Simulation summary

With HISS, we obtain for Mg₂YCo₂ in I4/mmm (remark: doubtful: it relaxed to a cell whose proportions differ from the given one's by over 8%) an average DOS within approximately ±0.2 eV of the Fermi level of 0.509 states/eV per atom, a DOS spin polarization near EF of -5.37 % and a largest on-site spin moment of 2.088 Bohr magnetons.